Task: estimate the PET-OMat-S (machine-learned potential) result for RhAg6Au2 in Immm.
Answer: incompressibility 105 GPa

Task: estimate the WC result for the (110) surface of B4FeHf in Cmmm (11.1 Å film) (remark: doubtful: it includes the strain energy of another functional's geometry).
Answer: surface energy σ 3.6 J m⁻²

Task: estimate the HISS+SOC result for AsGa4InSb4 in Imm2.
Answer: computed band gap 0.7 eV

Q: What does hybrid DFT (HSE06) give for the (110) surface of FePd2Cu in P4/mmm (7.7 Å film)?
A: The computed band gap is 0.0 eV.

Task: estimate the hybrid DFT (HSE06) result for the V_Cu^{×} defect in Ba4Cu3O6Se in Im-3m (28-atom cell).
Answer: density of states within about 0.4 eV of the Fermi energy 0.060 states/eV per atom

Q: What does HSE12s give for the V_S^{×} defect in HfS2SnTe2 in P-3m1 (24-atom cell)?
A: The density of states within about 0.4 eV of the Fermi energy is 0.148 states/eV per atom.

Task: estimate the DFT (r2SCAN) result for the Ir_Ti defect (12-fold site) in Se4Ti5 in I4/m (1 in 15).
Answer: density of states within about 0.4 eV of the Fermi energy 0.740 states/eV per atom

Q: What does hybrid DFT (HSE06) give for the (110) surface of Cd2SeTe in I-42d (4.4 Å film)?
A: The EA is 3.3 eV.

Q: What does DFT-PBEsol give for the (100) surface of Cu2CdSiS4 in I-42m (8.1 Å film)?
A: The computed band gap is 0.5 eV.
In experiments on bulk Cu2CdSiS4 (wurtz-stannite, Pmn21), the band gap is 2.45 eV (300 K, indirect).

Task: estimate the TASK result for Br3CaTl in P21/m.
Answer: computed direct band gap 5.733 eV

Q: What does DFT (r2SCAN) give for a (110) film of Pt5Rh4 (about 12 Å thick ({100} on the underlying cubic axes), with Pd for the outermost Pt)?
A: The work function is 5.1 eV.

Q: What does DFT (r2SCAN) give for H substituting for O (site 4 of 4) in BaPbZr2O6 in Cm (1 in 18)?
A: The substitution energy is 5.5 eV.

Task: estimate the r2SCAN+SOC result for the W_Ta defect in Al4NbNi2Ta in Cm (1 in 4).
Answer: density of states within about 0.4 eV of the Fermi energy 0.672 states/eV per atom

Q: What does r2SCAN+rVV10 give for the Pt_Ni defect in Al5IrNiRu3 in P4mm (1 in 4)?
A: The density of states within about 0.4 eV of the Fermi energy is 0.457 states/eV per atom.

Q: What does revTPSS give for a neutral Cd vacancy (site 2 of 2) in Mg3Cd2HgS6 in Cm (36-atom cell, from the pure elements) (remark: doubtful: it includes the strain energy of another functional's geometry)?
A: The E_f is 4.1 eV.

Task: estimate the DFT-PBEsol result for the Sc_Ir defect in B2 AlIr in Pm-3m (1 in 16).
Answer: substitution energy 1.8 eV

Task: estimate the hybrid DFT (HSE06) result for the Cu_Co defect in Cl3CoRb in P63/mmc (1 in 6) (remark: doubtful: it includes the strain energy of another functional's geometry).
Answer: substitution energy 1.8 eV

Task: estimate the DFT (r2SCAN) result for the Si_Sb defect (next to 2 Sb and 4 Sn) in Sb3Sn in Pmm2 (1 in 24) (remark: doubtful: the cells may differ in a second way, such as a distortion that only some of them made, so their differences needn't come from the stated change).
Answer: density of states within about 0.4 eV of the Fermi energy 0.413 states/eV per atom

Q: What does DFT-PBEsol give for MgO2Zn in P-6m2?
A: The ε(0) is 11.

Task: estimate the PET-OMat-S (machine-learned potential) result for the (001) surface of Ag4ZnIn2 in C2/m (14.6 Å film).
Answer: surface energy σ 0.5 J m⁻²

Task: estimate the BEEF-vdW result for NaMg2InSe4 in I-42m.
Answer: electron effective mass 0.22 m_0

Q: What does DFT-PBEsol give for the Co_Ge defect in chalcopyrite As2GeMg (1 in 10) (remark: doubtful)?
A: The substitution energy is 1.5 eV.

Q: What does DFT (r2SCAN) give for AuCu4Mg4 in I4/mmm?
A: The density of states within about 0.4 eV of the Fermi energy is 0.294 states/eV per atom.

Task: estimate the DFT (LDA) result for PtS4Sn in C2/m.
Answer: photon energy at which the absorption coefficient reaches 10 μm⁻¹ 1.546 eV, reflectance (589 nm) 40.61 %, real part of the complex refractive index at 589 nm 4.018, extinction coefficient at 589 nm 1.372, real part of the complex refractive index at 193 nm 1.925 and extinction coefficient at 193 nm 1.982

Task: estimate the rev-vdW-DF2 result for the (100) surface of Ti2TaNbN4 in I4/mmm (10.8 Å film) (remark: doubtful: it includes the strain energy of another functional's geometry).
Answer: surface energy σ 1.6 J m⁻²

Task: estimate the r2SCAN+SOC result for the V_Al^{×} defect (9-fold site) in Al5Rh in I4/mcm (48-atom cell).
Answer: density of states within about 0.4 eV of the Fermi energy 0.300 states/eV per atom

Task: estimate the PBEsol+DMFT result for the Bi_Fe defect (site 1 of 2) in alpha-FeMoO4 (1 in 4).
Answer: largest screened d-shell local moment in the paramagnetic phase 3.842 μ_B and largest instantaneous d-electron local moment 3.877 μ_B

Task: estimate the DFT (r2SCAN) result for the Co_Cr defect in Cr2Mn3V in P4/mmm (1 in 8) (remark: doubtful).
Answer: spin polarisation in the vicinity of the Fermi level 39.83 %, total spin magnetic moment of the cell 10.7 μ_B and highest spin magnetic moment among all atomic sites 3.641 μ_B

Task: estimate the DFT (r2SCAN) result for the (100) surface of Ge2LuMn2 in I4/mmm (3.8 Å film).
Answer: net spin moment 1.6 μB/atom

Q: What does hybrid DFT (HSE06) give for the (100) surface of Hg5SeTe4 in I-4 (15.3 Å film)?
A: The E_vac − E_VBM is 5.6 eV.

Task: estimate the PET-OMat-S (machine-learned potential) result for the As_Sn defect (site 1 of 2) in CsMgRbSn in Amm2 (1 in 8).
Answer: substitution energy -0.7 eV

Q: What does DFT-PBEsol give for the (110) surface of FeNiZn2 in P4/mmm (5.5 Å film)?
A: The density of states within about 0.2 eV of the Fermi energy is 0.705 states/eV per atom, the spin polarisation in the vicinity of the Fermi level is -52.69 % and the highest spin magnetic moment among all atomic sites is 2.462 μ_B.